First-principles data

crystal & symmetry & case & theory & remark & result \\
\hline
Sc$_2$YN$_3$ & P4/nmm, #129 & (100) face, 9.8 Å thick & r2SCAN meta-GGA & - & ionization energy 3.14 eV \\
Hg$_5$CdS$_3$Se$_3$ & Cm, #8 & - & DFT-LDA & doubtful: it includes the strain energy of another functional's geometry & ΔE$_{mix}$ vs. R3m Hg$_2$SSe and R3m Cd$_2$SSe 0.191 meV atom⁻¹ \\
Mo$_5$V$_3$N$_8$ & P$\bar{3}$m1, #164 & point defect B$_{N}$ (next to 3 Mo and 3 V), 1/16 substitution & r2SCAN+D3(BJ)-ATM & - & substitutional energy 1.67 eV \\
AgRhTe$_4$ & P2/m, #10 & point defect V$_{Te}^{0}$ (3-fold site), simulation box of 24 atoms & r2SCAN meta-GGA & - & average DOS within approximately ±0.4 eV of the Fermi level 0.394 states/eV per atom \\